Calculated properties

We ran transition-state theory on r²SCAN+rVV10 on tetrakis(ethylmethylamido)hafnium adsorbed on α-cristobalite SiO2(101) at a coverage of 4.9 Cl nm⁻² (cell footprint 1.63 nm²) (remark: not checked against measurements) and found that its log10 of the rate constant of molecular desorption in s⁻¹ (150 °C) is 12.2.
When the reaction Si2Cl6 → Si(SiCl3)Cl2* + Cl* at a full inhibitor layer of butanethiol (bound by BuSH → C4H9S* + ½ H2; 5.6 per nm²), less one molecule per cell, on TiN(100) (clean surface) (A = 1.78 nm², P = 10 Pa) is calculated with transition-state theory on optB88-vdW//r²SCAN+rVV10 (remark: not checked against measurements; from a constrained structure, not a true saddle; the inhibitors move aside, over an unknown barrier; the reference layer relaxed to a lower form; the top may be a constrained point on the way into the layer; with estimated vibrations), the Arrhenius activation energy of the reaction from the adsorbed state (400 °C) is 1.31 eV, the log10 of the rate constant of the reaction from the adsorbed state in s⁻¹ (400 °C) is 2.0 and the log10 of the forward rate per site in s⁻¹, ignoring the reverse reaction (400 °C) is -7.2.
We ran transition-state theory on r²SCAN+rVV10 on the reaction O-H* + Ru(tmm)(CO)3 → O-Ru(CO)3(tmm·H)* (Ru(tmm)(CO)3 = tricarbonyl(trimethylenemethane)ruthenium) at a full inhibitor layer of bis(dimethylamino)dimethylsilane (bound by SiMe2(NMe2)2 + H* → SiC4H12N* + C2H7N; 2.0 per nm²), less one molecule per cell, on amorphous MoO3 with 4.1 OH per nm² (a model of molybdenum's native oxide) (1.46 nm² cell, gas at 10 Pa) (remark: not checked against measurements; an unconfirmed saddle; one patch of a glass that a learned potential made; with estimated vibrations) and found that its log10 of the net rate per site in s⁻¹, ignoring competing reactions (150 °C) is -7.0, its log10 of the net rate per site in s⁻¹, ignoring competing reactions (250 °C) is -5.9 and its log10 of the net rate per site in s⁻¹, ignoring competing reactions (350 °C) is -5.2.
When the reaction HfCl4 → HfCl3* + Cl* at a full inhibitor layer of butyl(dimethylamino)dimethylsilane (bound by SiMe2(nBu)(NMe2) + H* → SiC6H15* + C2H7N; 2.5 per nm²) on amorphous HfO2 with 6.7 OH per nm² (1.19 nm² cell) is calculated with ωB97M-V//r²SCAN+rVV10 (remark: not checked against measurements; one patch of a glass that a learned potential made; the top may be a constrained point on the way into the layer; the top of the way in, as none of the reaction's own was located), the transition-state energy (relative to the separated reactants) is 0.65 eV and the shift of the transition-state energy by the inhibitor (inhibited less uninhibited surface, each at its best site) is 3.20 eV.
When the reaction Ru(EtCp)* + H2 → RuH* + EtCpH on amorphous Si3N4 with 4.3 NH2 and 4.3 NH per nm², carrying the product of N-H* + Ru(EtCp)(NC4H4) → N-Ru(EtCp)* + pyrrole (1.16 nm² cell, gas at 10 Pa) is calculated with transition-state theory on HSE06-D3(BJ)//r²SCAN+rVV10 (remark: not checked against measurements; a lower path may exist; its edge-sharing tetrahedra may be unusually reactive; one patch of a glass that a learned potential made; the precursor's own reaction is doubtful; the product can fall back, so it assumes a further step that takes 1 s; the saddle covers only part of the step; the slab has a lower form; with estimated vibrations), the log10 of the net rate per site in s⁻¹, ignoring competing reactions (150 °C) is -19.6, the log10 of the net rate per site in s⁻¹, ignoring competing reactions (250 °C) is -18.0, the log10 of the net rate per site in s⁻¹, ignoring competing reactions (350 °C) is -15.8 and the log10 of the net rate per site in s⁻¹, ignoring competing reactions (450 °C) is -12.6.
We ran optB88-vdW//r²SCAN+rVV10 on an inhibitor layer of isopropanol (bound by iPrOH → C3H7O* + ½ H2) on clean (111) facet of Cu (cell footprint 1.48 nm²) (remark: r2SCAN+rVV10 missed its lab check on layers' densities and losses) and found that its reaction energy per added molecule (from 0 to 0.7 per nm²) is -0.53 eV.
We ran optB88-vdW//r²SCAN+rVV10 on the reaction CCTBA → Co2(CO)5(C6H10)* + CO* (CCTBA = dicobalt hexacarbonyl tert-butylacetylene) on clean (0001) facet of Co (cell footprint 1.47 nm²) (remark: not checked against measurements) and found that its reaction energy (from the separated reactants to the adsorbed products) is -3.91 eV.
When the reaction Ru(dmbd)(CO)2* + H2 → RuH(CO)2(dmbd·H)* on hydroxylated monoclinic ZrO2(-111), with 4.5 bridging OH per nm², carrying the product of Ru(dmbd)(CO)3 → Ru(dmbd)(CO)2* + CO (A = 1.33 nm², P = 10 Pa) is calculated with transition-state theory on ωB97M-V//r²SCAN+rVV10 (remark: not checked against measurements; an unconfirmed saddle; the product can fall back, so it assumes a further step that takes 1 s; with estimated vibrations), the log10 of the net rate per site in s⁻¹, ignoring competing reactions (150 °C) is -15.4, the log10 of the net rate per site in s⁻¹, ignoring competing reactions (250 °C) is -14.4, the log10 of the net rate per site in s⁻¹, ignoring competing reactions (350 °C) is -13.8 and the log10 of the net rate per site in s⁻¹, ignoring competing reactions (450 °C) is -13.3.
We ran transition-state theory on r²SCAN+rVV10 on HfCl4 adsorbed on a full inhibitor layer of aniline (bound by aniline → C6H6N* + ½ H2; 4.0 per nm²) on ruthenium (0001) surface with an ordered (2×2) oxygen adlayer in hcp hollows at 1/4 monolayer coverage (cell footprint 1.76 nm²) (remark: not checked against measurements; with estimated vibrations) and found that its log10 of the rate constant of molecular desorption in s⁻¹ (150 °C) is 12.6.
We ran r²SCAN+rVV10 on the reaction C2H5O* + H2O → EtOH + OH* at a full inhibitor layer of ethanol (bound by EtOH → C2H5O* + H*; 5.1 per nm²) on bare C54-phase TiSi2(001) (cell footprint 1.57 nm²) (remark: this method missed its lab check on layers' densities and losses; a barrierless path may exist; the reference surface relaxed to a lower form; the saddle may be that of another motion; the slab has a lower form; the surface rearranged as it relaxed) and found that its activation barrier (from the adsorbed state) is 0.17 eV and its transition-state energy (relative to the separated reactants) is -0.30 eV.
We ran transition-state theory on optB88-vdW//r²SCAN+rVV10 on MoO2Cl2 adsorbed on a full inhibitor layer of CF3C2H4SH (bound by CF3C2H4SH → C3H4SF3* + ½ H2; 5.9 per nm²), less one molecule per cell, on bare Mo(110) (1.54 nm² cell, gas at 10 Pa) (remark: not checked against measurements; it binds more strongly between the inhibitors; the reference layer relaxed to a lower form; with estimated vibrations) and found that its log10 of the equilibrium fractional coverage by the intact molecule, ignoring reactions (400 °C) is -9.5.
We ran RPBE//r²SCAN+rVV10 on the reaction C4H9S* + NH3 → BuSH + NH2* at a full inhibitor layer of butanethiol (bound by BuSH → C4H9S* + ½ H2; 6.1 per nm²) on bare W(110) (1.48 nm² cell) (remark: r2SCAN+rVV10 missed its lab check on layers' densities and losses; includes a rearrangement of the surface) and found that its activation barrier (from the adsorbed state) is 1.35 eV.